First-principles data

According to r2SCAN+rVV10, initially bare a-InGaZnO<sub>4</sub> with 3.4 HCl adsorbed per nm² (surface area of 1.16 nm² per cell) (remark: a rebuilt layer, which a real surface needn't reach; from a provisional projection; one patch of a glass that a learned potential made) has a mean ICOHP of the intact back bonds to O before the modification (surface Zn bonded to 1 Cl of the added atoms) of -2.01 eV and a mean ICOHP of the intact back bonds to O after the modification (surface Zn bonded to 1 Cl of the added atoms) of -1.82 eV.

At the r2SCAN+rVV10 level, hydroxylated (001)-oriented monoclinic ZrO<sub>2</sub> with 7.5 bridging OH nm⁻², plus 5.6 adsorbed HCl nm⁻² (surface area of 1.07 nm² per cell) (remark: a rebuilt layer, which a real surface needn't reach; from a provisional projection) shows a mean ICOHP of the intact back bonds to O before the modification (surface Zr bonded to 1 Cl of the added atoms) of -4.04 eV and a mean ICOHP of the intact back bonds to O after the modification (surface Zr bonded to 1 Cl of the added atoms) of -4.20 eV.

According to r2SCAN+rVV10, α-quartz SiO2(10-10) with 7.6 vicinal silanols per nm², after replacing 5.3 OH per nm² by Cl (surface area of 1.31 nm² per cell) (remark: from a provisional projection) has a mean ICOHP of the intact back bonds to O before the modification (surface Si bonded to 1 Cl of the added atoms) of -9.01 eV and a mean ICOHP of the intact back bonds to O after the modification (surface Si bonded to 1 Cl of the added atoms) of -8.87 eV.

At the r2SCAN+rVV10 level, initially bare α-Al2O3(1-102), after adsorbing 8.2 HBr per nm² (1.22 nm² cell) (remark: a rebuilt layer, which a real surface needn't reach; from a provisional projection) shows a mean ICOHP of the intact back bonds to O before the modification (lifted surface Al bonded to 2 Br of the added atoms) of -6.09 eV and a mean ICOHP of the intact back bonds to O after the modification (lifted surface Al bonded to 2 Br of the added atoms) of -5.98 eV.

According to r2SCAN+rVV10, Br-substituted hexagonal La<sub>2</sub>O<sub>3</sub>(0001), initially bare, with 1.7 O per nm² each swapped for 2 Br (surface area of 1.20 nm² per cell) (remark: from a provisional projection) has a mean ICOHP of the intact back bonds to O before the modification (surface La bonded to 1 Br of the added atoms) of -3.15 eV and a mean ICOHP of the intact back bonds to O after the modification (surface La bonded to 1 Br of the added atoms) of -3.26 eV.

According to r2SCAN+rVV10, the initially bare (110) surface of rutile SnO<sub>2</sub> after exchanging 1.6 oxygen atoms per square nanometer for 2 fluorine atoms apiece (surface area of 1.29 nm² per cell) (remark: from a provisional projection; sensitive to the slab's thickness) has a mean ICOHP of the intact back bonds to O before the modification (surface Sn bonded to 1 F of the added atoms) of -4.54 eV and a mean ICOHP of the intact back bonds to O after the modification (surface Sn bonded to 1 F of the added atoms) of -4.69 eV.

At the r2SCAN+rVV10 level, fluorinated anatase TiO<sub>2</sub>(101) with 5.2 terminal and 5.2 bridge-bonded F/nm², after 2:1 F-for-O substitution at 5.2 O/nm² (surface area of 1.16 nm² per cell) (remark: a rebuilt layer, which a real surface needn't reach; from a provisional projection) shows a mean ICOHP of the intact back bonds to O before the modification (surface Ti bonded to 1 F of the added atoms) of -4.30 eV and a mean ICOHP of the intact back bonds to O after the modification (surface Ti bonded to 1 F of the added atoms) of -4.39 eV.